Simulation summary

formula & system & method & calculated E_gap [eV] \\
\hline
GaSn & film with its surfaces parallel to the (100) planes, ca. 11 Å thick, outermost tin exchanged for lead & PW91 & 0.00 \\